DD-PBE0 on HSE06 geometries run on zincblende Si0.5Ge0.5 (F-43m, #216), silicon-site silver (AgSi), an ordered alloy, charge -2, spin 1/2, about C1 symmetry, nucleus: Ge with 4 Si at 2.40 to 2.41 Å, 3.89 Å from the atom with the most spin finished: atomic spin population (Voronoi partitioning) = 0.030 electrons
r2SCAN run on elemental magnesium (Mg) (P63/mmc, #194), brittle cleavage parallel to the (10-11) crystallographic plane, cut between atomic planes 2.02 Å apart finished: rigid decohesion energy at an opening of 0.15 Å = 0.028 J/m2, rigid decohesion energy at an opening of 0.3 Å = 0.101 J/m2, rigid decohesion energy at an opening of 0.45 Å = 0.203 J/m2, rigid decohesion energy at an opening of 0.6 Å = 0.321 J/m2, rigid decohesion energy at an opening of 0.74 Å = 0.437 J/m2, rigid decohesion energy at an opening of 0.8 Å = 0.487 J/m2
PBE0-D3(BJ)//ωB97X-D3(BJ) run on gas-phase SiH2Cl2 activation by Ru(CH2CHCH2)2 through oxidative addition to yield Ru(CH2CHCH2)2(SiH2Cl)Cl (remark: the same calculation in ωB97M-V missed its lab check on transition metals' reaction enthalpies; a species has a lower, rearranged form) finished: enthalpy change from reactants to products at 298 K = -117.7 kJ mol⁻¹
rev-vdW-DF2 run on single Cl atom adsorbed on free-standing puckered GeSe monolayer (remark: a carrier spreads over the cell; its spin or shape changed in this method; not checked against measurements) finished: zero-charge defect formation energy, Cl2 gas reservoir = -1.12 eV
PBE0-D3(BJ)/SMD//B3LYP-D4 run on Si-O hydrolysis of SiF3-OZr(OH)3(aq) by H2O (Zr silicate cluster), 3 further explicit waters, in pure water, an alternative to the lowest path found, associative path (remark: this method missed its lab check; the metal has fewer neighbors than in many solids, so may react far more easily than its film; the metal may hold too few waters; forms with a further bridge, which can be much lower, were left out) finished: ΔG‡ at 25 °C (maximum rise in G from the reactants or any prior minimum) = 49.5 kJ mol⁻¹
r2SCAN run on α-quartz SiO2(10-10) with 7.6 vicinal silanols per nm², recoil ejection of O from the surface, kick along the outward normal to the O atom, which has 2 O-Si bonds to the surface and lies 1.12 Å below the highest atom, 1.31 nm² cell at 0 K finished: mean length of its O–Si bonds with the surface prior to the kick = 1.61 Å, net Bader charge of the kicked oxygen atom prior to recoil = -1.62 e, mean Bader charge on the bonded Si neighbors before the kick = 3.23 e
transition-state theory with Eckart tunneling on ωB97M-V//ωB97X-D3(BJ) run on gas-phase abstraction W((CH3)3CN)2(N(CH3)2)2 + H → W((CH3)3CN)2(CH3NCH2)(N(CH3)2) + H2 (remark: not checked against measurements) finished: log10(k∞/cm³ molecule⁻¹ s⁻¹) at 100 °C = -12.6, log10(k∞/cm³ molecule⁻¹ s⁻¹) at 200 °C = -12.1, log10(k∞/cm³ molecule⁻¹ s⁻¹) at 300 °C = -11.8, log10(k∞/cm³ molecule⁻¹ s⁻¹) at 400 °C = -11.6
rev-vdW-DF2 run on antiparallel CdI2-type CaBr2 bilayer sliding from AbC AcB to AbC BaC stacking, sites lettered from the bottom, anions in capitals (remark: the same calculation in r2SCAN+rVV10 missed its lab check; sensitive to the choice of valence shells) finished: shear domain wall thickness in the FK model = 3.04 nm
HSE06 run on Si-on-C substitution near the interface of a nitrided SiO2 layer on 4H-SiC(11-20), 6.8 Å into the 4H-SiC from interface 2, at a site bonded to 4 Si (remark: one site in one model; shallow levels aren't counted) finished: most stable defect charge state at the valence-band edge of 4H-SiC = 1 e, q at EF = E_CBM (4H-SiC) = 0.00 e
HSE06 + transition-state theory with a kT/h prefactor run on vacant oxygen site near the boundary between amorphous SiO2 and the (-201) face of β-phase Ga2O3, 5.1 Å into the amorphous SiO2 from interface 1, total charge +1, reaction: Si-H-Si → Si-Si + H on a nearby anion (remark: one path at one site in one model; not checked against measurements) finished: log10 of the forward rate constant (s⁻¹) from the ZPE-corrected barrier at 125 °C = -16.2, log10 of the forward rate constant (s⁻¹) from the ZPE-corrected barrier at 400 °C = -4.1
HSE06//r²SCAN+rVV10 run on diamond(111), with one H on each top C atom, after adsorbing 4.6 H per nm², removal of one surface atom as CH4(g), 0.88 nm² cell (remark: not checked against measurements; a rebuilt layer, which a real surface needn't reach; an upper bound) finished: E_removal (easiest site found, any ligands from the surface) = 2.90 eV
G0W0@ωB97X-D3(BJ)//ωB97X-D3(BJ) run on gaseous AlFCl2, name: dichlorofluoroaluminium finished: binding energy of occupied level 1 counted down from the HOMO, degenerate levels counted once = 12.5 eV
G0W0@ωB97X-D3(BJ)//ωB97X-D3(BJ) run on gaseous TeCl(NHtBu), name: (tert-butylamido)chlorotellurium (remark: not checked against measurements) finished: binding energy of occupied level 20 counted down from the HOMO, degenerate levels counted once = 27.9 eV
HSE06 run on ordered In0.25Al0.75P (P-43m, #215), aluminum-site gold (AuAl), an ordered alloy finished: Au–P nearest-neighbour bond length for charge -2 = 2.45 Å, gold displacement from the lattice site in the -2 charge state = 0.01 Å
r²SCAN+rVV10//rev-vdW-DF2 run on HCOO* on Rh(111) at an acac precoverage of 1.3 nm⁻², 1.57 nm² cell, acac: acetylacetonate (remark: the same calculation in rev-vdW-DF2 missed its lab check on clean surfaces; the slab's lower magnetic state isn't used) finished: ΔE_form with H2O, CH4 and H2 gases as the energy reference = 1.02 eV
PBEsol ΔSCF on HSE06 geometries run on SiO2 on Si3N4, added B atom (bonded to 3 N at 1.46 to 1.50 Å; 6.6 Å into the amorphous Si3N4 from the interface) at a Si dangling bond (backed by three N) with B in place of the Si (charge 0; 6.6 Å into the amorphous Si3N4 from the interface) in a stack (remark: atoms' shifts narrowly missed their lab check; one small model of the interface) finished: XPS binding energy of B 1s from the valence-band edge of amorphous Si3N4, with single-line calibration to experiment = 190.72 eV
PBEsol on r²SCAN geometries run on Ti2N (P42/mnm), Sb on Ti's site (remark: not checked against measurements; may not be converged with the cell's size) finished: heat of solution of antimony (references: bulk Sb and bulk Ti) = 4.28 eV
DD-PBE0 on HSE06 geometries run on hafnium(IV) oxide (HfO2) (Pca21, #29), defect pair of hafnium-site lanthanum and hafnium-site tantalum (LaHf–TaHf), charge +1, spin 1/2, about C1 symmetry, nucleus: La with 8 O at 2.29 to 2.91 Å, part of the defect, 2.31 Å from the atom with the most spin (remark: a lower, rearranged state exists; the electron may be partly the host's own) finished: atomic spin population (Voronoi partitioning) = 0.032 electrons
DD-r²SCAN run on wurtzite gallium mononitride, defect pair of gallium-site calcium and a gallium vacancy defect (CaGa–VGa), net spin 2 μB at charge -2 and 1 μB at charge -3 (remark: one charge is never the lowest (negative U); the pair isn't bound at some charges; such values missed their lab check) finished: free-to-bound emission linewidth at 0 K (electron capture in charge state -2) = 0.42 eV, photoluminescence linewidth at 0 K for recombination of a valence-band hole with the defect in charge state -3 = 0.36 eV
RPBE//rev-vdW-DF2 run on formation of AlH(CH3)* and CH3* from AlH(CH3)2* on the Al-terminated (110) face of Al3Ta precoated with aluminum at 17.2 at./nm², 1.4 nm² cell (remark: the barrier may be too high, as the path starts above the reactants' lowest state) finished: barrier height from the adsorbed reactant to the transition state = 0.46 eV, transition-state level on the energy profile, with the gas-phase reactant as zero = -0.13 eV, transition-state destabilisation relative to the clean surface, both energies referenced to the gas (positive = less stable) = 0.39 eV
TASK run on near-interface V_As plus H for Al2O3 on As-terminated In0.5Ga0.5As(001), 1.1 Å into the In0.5Ga0.5As from interface 1, the upper As-terminated (001) face of In0.5Ga0.5As against Al2O3 (remark: one site in one model; one charge is only metastable; the passivant doesn't stay bonded at the defect; its depth differs with its charge; the same calculation in HSE06 missed its lab check) finished: Et − Ev (+4/+2), In0.5Ga0.5As = -1.12 eV
HSE06 run on Si dangling bond (backed by three C) with the Si replaced by P, near the interface of Al2O3 on 4H-SiC(0001), 0.9 Å into the 4H-SiC from interface 1, the Si face, (0001), of 4H-SiC against Al2O3 (remark: one site in one model; shallow levels aren't counted) finished: most stable defect charge state at the valence-band edge of 4H-SiC = 1 e, q at EF = E_CBM (4H-SiC) = 0.00 e
binary-encounter-Bethe (BEB) theory on Hartree-Fock orbitals with an ωB97M-V threshold run on gaseous IrCp(NCMe), name: (acetonitrile)(cyclopentadienyl)iridium (remark: not checked against measurements) finished: peak electron-impact TICS = 22.4 Å², energy of the electron-impact ionisation cross-section maximum = 76 eV
PBEsol (partly with r²SCAN force constants) + T-matrix and Boltzmann transport run on zincblende gallium(III) antimonide, antimony vacancies, charge +1, no free-carrier scattering, 1e20 defects/cm³ (remark: the same calculation in r2SCAN missed its lab check on dopants that give free carriers; the defect's scattering is probably a little low; from a small supercell, whose images affect the defect strongly; the host's gap nearly or wholly closes in this functional; a lower structure may have been missed; this charge state may not be the stable one) finished: average inverse phonon lifetime due to defects at 0.5 THz = 1.1 ns⁻¹, average inverse phonon lifetime due to defects at 1 THz = 73 ns⁻¹, average inverse phonon lifetime due to defects at 1.5 THz = 97 ns⁻¹, average inverse phonon lifetime due to defects at 2 THz = 110 ns⁻¹, average inverse phonon lifetime due to defects at 3 THz = 96 ns⁻¹